Simulation summary

Calculations on Sc6Pd7Al17 [Fm-3m, No. 225] with r2SCAN yield a net magnetic moment of 0.00 μB/atom. Measurements on HfO2 (tetragonal, P42/nmc) find a density of 10 g/cm³ (high-temperature form). With r2SCAN+U, we obtain for anatase HfO2 (spin-restricted) a density of 8.32 g/cm³. With r2SCAN, we obtain for WRe [P4_2/mmc, No. 131] a volume of 15.4 Å³/atom. Calculations on TaGaB [Cmcm] with r2SCAN yield a density of 11.57 g/cm³, an energy above competing phases of 162 meV/atom, a cohesive energy of 6.09 eV/atom and a states at Fermi level of 0.31 per eV per atom.